Compound & Symmetry & Theory & Result \\
\hline
UNa3Se4 & Cmmm & r²SCAN+rVV10 & highest spin moment in any atom-centred sphere 1.33 μ_B \\
InAtBr2 & C2/m & DFT-HSE06 & theoretical min. direct gap 2.60 eV; theoretical Eg^SOC 1.73 eV; theoretical lowest direct energy gap with spin–orbit effects 1.92 eV \\
IrZrMgSc & F-43m & DFT-r2SCAN & opaque-surface solar absorptance α_sol 53 %; VLT (10 nm film) 35 %; average imaginary part of the interband relative permittivity (800–2500 nm) 28 \\
Al3Pd2Sm & P6/mmm & DFT-r2SCAN & average net Bader charge per Sm atom 1.56 e; average net Bader charge per Pd atom -2.24 e; average net Bader charge per Al atom 0.97 e \\